r2SCAN run on Mg3Te4O11 (space group No. 2) finished: heat of formation = -1.72 eV/atom
r²SCAN+U run on CsCoPdF6 (space group No. 74) finished: heat of formation = -2.19 eV/atom
r2SCAN run on Ba2TiNbS6 (space group No. 166) finished: heat of formation = -1.83 eV/atom
r2SCAN run on YMg10Ag2 (space group Fmmm) finished: heat of formation = -0.10 eV/atom
r²SCAN+rVV10 run on C18H28CuF2N4O6 (space group No. 2) finished: heat of formation = -0.42 eV/atom
r²SCAN+rVV10 run on C7H7Ag2BrO8S (space group No. 2) finished: heat of formation = -0.62 eV/atom
r2SCAN run on Zr4Pt (space group I4/mmm) finished: heat of formation = -0.43 eV/atom
r²SCAN+rVV10 run on In15Bi4Sb (space group No. 123) finished: heat of formation = 0.04 eV/atom
r²SCAN+U run on SmCo(SeO3)2Cl (space group No. 2) finished: heat of formation = -1.76 eV/atom
r²SCAN+U run on Rb3CoO3 (space group No. 176) finished: heat of formation = -1.41 eV/atom
r²SCAN+U run on LiAc2MoO6 (space group No. 14) finished: heat of formation = -3.03 eV/atom
r²SCAN+U run on BaLaTi2O5 (space group No. 123) finished: heat of formation = -3.24 eV/atom
r2SCAN run on Ba2MgGa3 (space group No. 44) finished: heat of formation = -0.41 eV/atom
r2SCAN run on Na2PbSnF6 (space group No. 146) finished: heat of formation = -2.65 eV/atom
r2SCAN run on CeRh2Sn2 (space group No. 129) finished: heat of formation = -0.77 eV/atom
r²SCAN+U run on K3CuZn2F9 (space group C2/m) finished: heat of formation = -2.70 eV/atom
r2SCAN run on Mg8ZnAl2 (space group No. 71) finished: heat of formation = 0.01 eV/atom
r²SCAN+rVV10 run on La2SbO (space group No. 129) finished: heat of formation = -2.37 eV/atom
r2SCAN run on CsPtWO6 (space group No. 74) finished: heat of formation = -1.61 eV/atom
r2SCAN run on ordered Hf0.5Zr0.5Al (space group No. 123) finished: heat of formation = -0.43 eV/atom
r2SCAN run on Fr3NaCd2F9 (space group No. 164) finished: heat of formation = -2.58 eV/atom
r2SCAN run on V4W3Fe (space group No. 123) finished: heat of formation = -0.07 eV/atom
r²SCAN+rVV10 run on Sr3InAs3 (space group No. 64) finished: heat of formation = -1.17 eV/atom
r2SCAN run on LuRh4B4 (space group No. 137) finished: heat of formation = -0.62 eV/atom